First-principles data

Within MACE-MPA-0 (machine-learned potential), the (11-20) surface of CuPt-ordered Ga2PAs (R3m) (3.9 Å film) is found to have a surface energy per unit area of 0.58 J/m².

Within GGA-PBEsol, the (010) surface of ordered W0.75Mo0.25Si2 (Cmmm) (slab thickness = 7.8 Å) is found to have a surface energy per unit area of 2.72 J/m².